{"compound": "CaAgAs", "space_group": "P-62m", "system": "-1.6% (0001) biaxial strain", "method": "PBE+D3(BJ)", "remark": "without LO-TO splitting", "maximum zone-center phonon frequency (no LO-TO splitting) [cm^-1]": 252}